First-principles data

Q: What does DFT-PBE give for AuPdSn2(10-10) (P-3m1) (slab thickness = 3.7 Å)?
A: The surface energy is 0.62 J/m².

Q: What does PET-OMAD-S (machine-learned potential) give for the (10-10) surface of CuH (P63mc) (4.9 Å film)?
A: The surface energy is 0.48 J/m².